First-principles data

GeV4O8 (space group F-43m) / r²SCAN / shear modulus: 68 GPa / Young's modulus: 174 GPa